Calculated properties

formula  space group  case  functional  remark  result  expt.
Al₄C₂SSe  I-4  point defect Cu_{Al}  the study of a defect (r2SCAN, along one configuration coordinate)  -  defect emission linewidth (FWHM) at room temperature 0.30 eV; Huang-Rhys factor of the defect 5.1  -
Sr2Ag(AsO4)2  C2/m  -  DFT (r2SCAN)  -  largest local moment 0.45 Bohr magnetons; net magnetization 0.00 T; min(E_non-FM) − EFM -37 meV per magnetic atom  -
(001)-oriented HfNZr₄ surface  C2/c  -  DFT (r2SCAN)  -  work function φ 3.17 eV  -
(210)-oriented F₄₀GaMg₈Sb₇ surface  P1  -  DFT (r2SCAN)  -  surface energy per unit area 0.36 J m⁻²  -
MgTi5N6  C2/m  dilute O solute  DFT (PBEsol)  -  ΔH_sol(O on N site) -4.15 eV; E_sol(O_N) at the solubility limit 1.39 eV; relaxation volume of O on the N site 0.6 Å^3  -
OsSc₂Zn  P4/mmm  -  r2SCAN+rVV10  -  atomic volume 17.4 Å³/atom  -
(100)-oriented Tl₂Y surface  Cmmm  slab: large  BEEF-vdW, on RPBE's structures  -  BEEF-vdW oxygen adsorption energy E_ads -2.43 eV  -
calcite-type BFeO₃  -  -  r2SCAN+U+rVV10  -  K0 201 GPa  bulk modulus = 223.5 GPa (trigonal, 298 K, adiabatic, Hill average from measured single-crystal stiffnesses, Brillouin scattering)
MgZnSe2  I-42d  (102) surface  DFT (r2SCAN)  -  surface energy per unit area 0.48 J m⁻²  -
clinopyroxene CaMnO₆Si₂  -  -  r2SCAN+U  -  Wulff shape elongation 1.19; flatness of the crystal's equilibrium form 1.157; relative area of the most exposed facet family in the Wulff construction 54 %; surface energy weighted by Wulff facet area fractions 0.95 J m⁻²; formation energy ΔEf for a 5 nm crystallite -2.948 eV atom⁻¹; sphericity of the equilibrium crystal shape 0.88  -
(11-20)-oriented Ce₂Co₁₅Ga₂ surface  R-3m  -  DFT (r2SCAN)  -  E_ads(O) from r2SCAN -2.535 eV  -
GeP₆₄V₁₅  C2  -  DFT (r2SCAN)  the magnetic order is undecided  largest local moment 1.71 Bohr magnetons; net magnetization 0.01 T  -
Ca₈Fe₈GeLa₈O₄₈Sn₇  P1  -  r2SCAN+U  -  shear modulus 82 GPa; Young's modulus E 213 GPa  -
ScMg2Cu  Cmcm  -  DFT (r2SCAN)  -  average formation energy E_f for a vacancy set 0.99 eV  -
(010)-oriented BaGeNa surface  Cmcm  -  DFT (r2SCAN)  -  surface energy per unit area 0.22 J m⁻²  -
CoCuGe₂Hf₂  P3m1  -  DFT (r2SCAN)  -  calculated Eg 0.00 eV  -
Al₆Cu₃Ni  P3m1  -  DFT (r2SCAN)  -  ΔHf -0.33 eV atom⁻¹  -
(0001)-oriented NTi₂Zn MAX phase surface  -  slab: large  DFT (r2SCAN)  -  E_ads(H) from r2SCAN -1.55 eV; OH adsorption energy using the regularized-restored SCAN (r²SCAN) functional -2.875 eV; r2SCAN adsorption energy of H relative to that of OH 1.33 eV  -
Hf₃O₈Ti  P-1  -  DFT (r2SCAN)  -  shear modulus 88 GPa; Young's modulus E 228 GPa  -
CoZr₃  Cmcm  -  DFT (r2SCAN)  -  total magnetic moment per atom 0.00 μB per atom  -
(40-1)-oriented Al₈CoFe₂ surface  C2/m  -  DFT (r2SCAN)  -  surface energy per unit area 1.44 J m⁻²  -
CF₃₂Ge₇  I-43m  -  hybrid DFT (HSE06)  -  calculated Eg 7.96 eV  -
wurtzite-derived Mg₂N₃P  -  point defect B_{P}  the study of a defect (r2SCAN, against HSE06's band edges, with one trapped carrier's self-interaction removed)  -  E_f(defect) at EF = (EV + EC)/2 for the most favorable chemical potentials 1.50 eV  -
GaNiSr₂  Amm2  -  DFT (r2SCAN)  -  calculated Eg 0.00 eV  -